Computed values

Crystal; Space group; Method; Remark; Highest phonon wavenumber at q = 0 (without LO–TO splitting) [1/cm]
TaNbWMo; P4mm, #99; DFT-PBEsol; without LO-TO splitting; 261
Hf4CN3; P-3m1, #164; MACE-MPA-0 (machine-learned potential); without LO-TO splitting; 599
Tl6SePo2; C2/m; PET-MAD-S 1.6 (machine-learned potential); without LO-TO splitting; 116
Mg2YNi; Cmcm, #63; DFT-PBEsol; without LO-TO splitting; 279
Cr8Ru; I4/mmm; MACE-MPA-0 (machine-learned potential); without LO-TO splitting; 293
Pd3Cu7; C2/m, #12; DFT-PBEsol; without LO-TO splitting; 252
HfIr2In; I4/mmm, #139; PET-MAD-S 1.6 (machine-learned potential); without LO-TO splitting; 188
Ca2YAu2AgIn3; Amm2, #38; DFT-PBEsol; without LO-TO splitting; 187